First-principles data

The (101) surface of N2 Sb1 U2 [#139] (3.6-Å-thick slab) was studied in HSE06 hybrid DFT, where its electron work function equals 2.91 eV. A Sb$_\text{Se}$ center (site 1 of 4) in ordered In$_{0.75}$Ga$_{0.25}$Se [#187] (substitution level 1/24) was studied in vdW-DF2 (remark: doubtful), where its total spin moment per cell equals 0.100 Bohr magnetons and its maximum local spin moment equals 0.018 Bohr magnetons.